dielectric-dependent r²SCAN hybrid on r²SCAN geometries predicts that the vacancy-type Frank partial dislocation in zinc sulphide in F-43m (b = 1/3⟨111⟩, line direction ⟨110⟩, stacking fault on (111), lowest-energy core structure found, dislocation dipole array with core separation 19 Å) (remark: the same calculation in HSE06 missed its lab check) has a topmost filled level over both cores, measured from the top of the bulk valence band, at a bulk gap of 3.95 eV of 0.93 eV and an E<sub>LUMO</sub> − E<sub>VBM</sub>(bulk), lowest over both cores (bulk E<sub>g</sub> = 3.95 eV) of 3.65 eV.

r²SCAN+rVV10 predicts that the reaction H2(g) + Cl* → H* + HCl(g) (exchange with a surface group; the two bonds swap partners) at a surface Si atom on Cl-covered Si0.5Ge0.5(001)-2×1, strained to the lattice of Si (−2.0%) (2.36 nm² cell) (remark: one random arrangement of the alloy) has an interatomic distance of the newly created H-Si bond in the reaction product of 1.49 Å.

transition-state theory on r²SCAN+rVV10 gives the reaction MoF6 → MoF5* + F* at a full inhibitor layer of acetylacetone (enol) (bound by Hacac → C5H7O2* + ½ H2; 3.4 per nm²), less one molecule per cell, on clean TiN(100) surface (1.78 nm² surface unit cell, gas-phase pressure of 10 Pa) (remark: not checked against measurements; its electronic state is in doubt; other bonds change too; with estimated vibrations) an Arrhenius activation energy of the surface reaction starting from the adsorbed state at 400 °C of 0.44 eV, a log10 of the frequency factor for reaction of the adsorbed molecule in s⁻¹ at 400 °C of 13.2, a log10 of the rate constant from the adsorbed state in s⁻¹ at 400 °C of 9.9, a log k<sub>b</sub> (base 10, backward reaction, s⁻¹) at 400 °C of 9.2 and a log10 of the forward turnover frequency in s⁻¹ at 400 °C, neglecting the reverse reaction of 4.1.

transition-state theory on r²SCAN+rVV10 gives the reaction C6H6N* + NH3 → aniline + NH2* at a full inhibitor layer of aniline (bound by aniline → C6H6N* + ½ H2; 2.0 per nm²) on bare tungsten(110) (1.48 nm² surface unit cell, gas-phase pressure of 10 Pa) (remark: this method missed its lab check on layers' densities and losses; a higher saddle may lie on the way; the reference surface relaxed to a lower form) an Arrhenius activation energy of the surface reaction starting from the adsorbed state at 250 °C of 0.51 eV, a log10 of the frequency factor for reaction of the adsorbed molecule in s⁻¹ at 250 °C of 12.0, a log10 of the rate constant from the adsorbed state in s⁻¹ at 250 °C of 7.1, a log k<sub>b</sub> (base 10, backward reaction, s⁻¹) at 250 °C of 12.9 and a log10 of the reactive uptake coefficient at 250 °C of -15.8.

ωB97M-V/SMD//B3LYP-D4 predicts that the oxidation of the Ge–Si linkage in the SiGe model compound Ge(OH)<sub>3</sub>–SiH<sub>3</sub> with AcOOH in H2O (1 M etchant, +3 explicit H2O, multi-step oxidation) (remark: this method missed its lab check; ωB97M-V's barriers for Ge and SiGe are far above those from measured etch rates) has a contribution of the gas-phase electronic energy to Δ‡G at T = 25 °C of -3.7 kJ/mol, a continuum solvation component of the Gibbs free energy barrier at 25 °C of 17.8 kJ/mol, a ΔZPVE term in ΔG‡ (25 °C) of 3.2 kJ/mol, a thermal enthalpy component of the free energy barrier at 25 °C of -4.8 kJ/mol and a ΔG‡ − ΔH‡ at 25 °C (entropic term, −TΔS‡) of 62.8 kJ/mol.

r²SCAN+rVV10 gives monoclinic (P21/c) HfO2 with Nd on 18.8% of the cation sites and compensating vacancies on 4.69% of the O sites (stress-free, one quasi-random Hf26Nd6O61 cell) a monoclinic angle β of 97.4 ° and a cell volume normalized per cation site of 35.85 Å3.

LDA gives t-phase Hf<sub>0.5</sub>Zr<sub>0.5</sub>O<sub>2</sub> (P42/nmc) with 6.25% Sc (cation-site basis) and 1.56% compensating O vacancies (O-site basis) (coherent with the (111) plane of the polar phase at +3% biaxial strain, in its own most stable orientation, one SQS supercell (Hf<sub>15</sub>Zr<sub>15</sub>Sc<sub>2</sub>O<sub>63</sub>)) (remark: the same calculation in r2SCAN+rVV10 missed its lab check; the tetragonal cell is distorted, and is tetragonal only on average) an energy relative to the polar orthorhombic Pca2_1 film of -6.9 meV per formula unit.

transition-state theory on CCSD(T)//PBE0-D3(BJ) predicts that the gas-phase reaction MoHF3 → MoF2 + HF (remark: not checked against measurements; a large T1 diagnostic; the products need a change of spin) has a log10 k∞ (s⁻¹) at 200 °C of -16.7, a log10 k∞ (s⁻¹) at 300 °C of -11.3 and a log10 k∞ (s⁻¹) at 400 °C of -7.6.

r2SCAN predicts that an O atom (bonded to 4 In; 3.07 Å from the defect) at interstitial H (charge -1; as a hydroxyl; nearest metals In at 2.2 Å, Zn at 2.4 Å, Zn at 2.5 Å, In at 2.5 Å and In at 2.9 Å) in amorphous indium gallium zinc oxide with an atomic ratio of In:Ga:Zn = 5:1:6 (remark: such values missed their lab check; a learned potential made the glass; metals trap two of the electrons, and in HSE06 such forms are almost never as stable as charge +1; includes a lasting rearrangement of the glass) has a C_Q (e²qQ/h) of ¹⁷O of 2.25 MHz and an electric-field-gradient (EFG) asymmetry η of 0.25.

HSE06 gives V_OH defect (one H inside an O vacancy) in amorphous InGaZnO<sub>4</sub> (mean over the 4 sites having 3 In and 1 Ga as neighbours) (remark: a learned potential made the glass; not checked against measurements) a reaction energy per H atom for vacancy filling by H<sub>2</sub> gas (negative if favourable), vacancy charge 0 empty and +1 filled, E<sub>F</sub> at the conduction band minimum of -0.48 eV and a reaction energy per H atom for vacancy filling by H<sub>2</sub> gas (negative if favourable), vacancy charge +2 empty and +1 filled, E<sub>F</sub> at the conduction band minimum of -0.23 eV.

CCSD(T)//ωB97X-D3(BJ) predicts that the gas-phase EI fragmentation pathway AlH<sub>2</sub>(CF<sub>3</sub>) + e⁻ → [AlH<sub>2</sub>]⁺ + CF<sub>3</sub> + 2e⁻ (remark: not checked against measurements) has a thermochemical onset at 0 K of 10.52 eV.

r2SCAN gives a Ga atom (with a share of the trapped electrons; neighbours O at 1.88, 1.94, 2.04 and 2.07 Å; nearest metal Ga at 2.60 Å; 1.63 Å from the defect) at an O vacancy (charge 0; the missing O was bonded to 3 Ga; nearest metals Ga at 1.4 Å, Ga at 1.6 Å, Ga at 2.1 Å, Ga at 3.0 Å and Ga at 3.4 Å) in amorphous Ga<sub>2</sub>O<sub>3</sub> (remark: not checked against measurements; a learned potential made the glass; with the core hole its sign may differ) an initial-state Ga 1s binding energy relative to the average for gallium in the defect-free film of 0.18 eV and an initial-state contribution to the Ga 1s binding energy shift, referenced to the same atom with no defect present of 0.30 eV.

HISS + transition-state theory with a kT/h prefactor predicts that regular indium-oxygen bond near the interface of amorphous Al<sub>2</sub>O<sub>3</sub> on amorphous InGaZn<sub>4</sub>O<sub>7</sub> (2.0 Å into the amorphous InGaZn4O7 from interface 2, total charge 0, reaction: In-O + H2O → In-OH + H-O) (remark: one path at one site in one model; more than one step, with one saddle converged; not checked against measurements) has a log10 of the forward rate constant (s⁻¹) from the ZPE-corrected barrier at 125 °C of 6.5, a log10 of the forward rate constant (s⁻¹) from the ZPE-corrected barrier at 400 °C of 9.3, a log10(k<sub>rev</sub>/s⁻¹) with zero-point energy correction at 125 °C of 4.7 and a log10(k<sub>rev</sub>/s⁻¹) with zero-point energy correction at 400 °C of 8.3.

r²SCAN+rVV10 predicts that pseudomorphic W on Mg(0001) (2 monolayers) has a WF of 4.00 eV, a shortest interfacial bond length to substrate Mg of 3.04 Å, an absolute Hirshfeld spin moment per atom of the top layer of 0.00 μB and a d-band center of the topmost atomic layer (E<sub>F</sub> = 0) of 0.19 eV.

LAK + Boltzmann transport with a constant mean free path gives LaRuSi in P4/nmm (r2SCAN structure) (remark: the same calculation in r2SCAN missed its lab check; a component's sign depends on the scattering that is assumed) an ordinary Hall effect (OHE) coefficient in a weak a-axis magnetic field at 295 K (negative for electrons) of 0.395 ×10⁻¹⁰ m³/C, a normal Hall coefficient at 295 K in a weak magnetic field parallel to c (negative for n-type conduction) of 2.57 ×10⁻¹⁰ m³/C and an ordinary R<sub>H</sub> at 295 K (low-field limit, directional average, negative if electron-like) of 1.12 ×10⁻¹⁰ m³/C.

G0W0 from r²SCAN + r²SCAN relaxation energies predicts that interstitial Mo in Pb2ZrTiO6 in R3m (remark: a lower state may be missing; less sure for a partly filled d or f shell; an unsure finite-size correction; a charge may not be stable; the host's gap is unsure; not converged with the cell's size; not checked against measurements) has a (6+/5+) thermodynamic transition level above the valence band edge of 1.74 eV.